Computed values

1. In2Au9Ba (R-3m): DFT (r2SCAN) Bader volume averaged over Ba sites 24.2 Å3, Bader volume averaged over Au sites 20.8 Å3, Bader volume averaged over In sites 21.8 Å3
2. MoLiFr2F6 (Fm-3m): r²SCAN+U effective density of states in the valence band at 300 K 3e+21 per cm³, ΔE to next VB (same spin) 0.00 eV, depth of the opposite-spin valence-band top below the VBM 2.47 eV